DFT results

At the DFT-r2SCAN level, a (10-10) film of intermetallic Ca2MgIn6 (around 11 Å in thickness, indices relative to the ordered structure's axes, outermost In exchanged for Ga) shows an average DOS within approximately ±0.2 eV of the Fermi level of 0.366 states/eV per atom.
According to DFT-r2SCAN, a neutral Sc antisite on the Sr site (Sc_Sr) in barium strontium scandium oxide BaSr2Sc2O6 (space group I4/mmm) (33-atom supercell) has a maximum change in position of a host atom of 0.819 Å.
At the rev-vdW-DF2 level, a (100) film of intermetallic WMo (approximately 8 Å thick, with Ru on the outermost Mo sites) shows an average DOS within approximately ±0.2 eV of the Fermi level of 0.994 states/eV per atom.
At the DFT-PBEsol level, the (010) surface of rubidium trichlorostannate (RbSnCl3) (space group Amm2) (7.6 Å thick layer) (remark: doubtful: the cells may differ in a second way, such as a distortion that only some of them made, so their differences needn't come from the stated change) shows a CBM depth below vacuum of 2.91 eV.
According to DFT-PBEsol, the Zr3NO (0001) surface (space group R-3) (15.6 Å thick layer) has a work function of 4.11 eV.
According to DFT-HSE06, a (100) film of BaMgAsF (about 11 Å thick (on the ordered crystal's own axes)) has a CBM depth below vacuum of 2.20 eV.
At the rVV10 level, a sheet of HgTeSe2 (space group C2/m) (5 layers) shows a CBM depth below vacuum of 4.86 eV.
According to DFT-PBEsol, a (001) film of Ni4ZnO5 (about 7 Å thick ({110} on the underlying cubic axes), with Co for the outermost Ni) has a work function of 4.16 eV.
According to BEEF-vdW, substitutional Al on the Co site (Al_Co) in intermetallic Ti2CoIn (space group P-1) (sublattice concentration 1/6) (remark: doubtful: the average over energy may be far from the value at the Fermi level itself, and can even change the other way) has an average DOS within approximately ±0.4 eV of the Fermi level of 0.907 states/eV per atom.
At the PET-MAD-S 1.6 (machine-learned potential) level, substitutional Ba on the Nb site (Ba_Nb) in rock-salt niobium(IV) carbide (sublattice concentration 1/16) shows a substitutional energy of 8.01 eV.
At the DFT-HSE06 level, a neutral vacant Cd site (Va_Cd) (next to 4 Se) in Cd4SSe3 (space group Amm2) (32-atom supercell) (remark: doubtful: the run may have ended in a false, metastable or unconverged electronic or spin state) shows a calculated largest Eg near the Fermi energy of 1.118 eV, a calculated E_gap (HOMO-LUMO) of 0.000 eV and a highest spin moment of any atom of 0.318 μ_B.
At the MS-PBEl level, a neutral vacant Sb site (Va_Sb) (site 2 of 4) in Al3PSb2 (space group Pm) (supercell size: 48 atoms, reference: pure elements) (remark: doubtful: it includes the strain energy of another functional's geometry) shows a formation energy E_f of 3.31 eV.
According to r²SCAN+D3(BJ)+SOC, substitutional Si on the As site (Si_As) in NaCl-type indium monoarsenide (sublattice concentration 1/16) has an average DOS within approximately ±0.4 eV of the Fermi level of 0.506 states/eV per atom.
At the DFT (LDA) level, the rubidium potassium niobium oxide RbK2Nb3O9 (space group P3m1) (remark: doubtful: it includes the strain energy of another functional's geometry) shows a mixing energy relative to KNbO3 and RbNbO3 in the R3m structure of 1.461 meV per atom.
According to DFT-r2SCAN, substitutional Zn on the Ga site (Zn_Ga) in In5GaP2As4 (space group P3m1) (sublattice concentration 1/4) has an a of 4.212 Å, a lattice constant c of 20.75 Å, an average distance from the impurity site to the 4 nearest atoms of 2.498 Å and an atomic volume change ΔΩ/Ω0 of -0.239 %.
According to DFT-r2SCAN, K2H6CoP2O8 (space group C2/m) has a highest spin moment of any atom of 2.668 μ_B.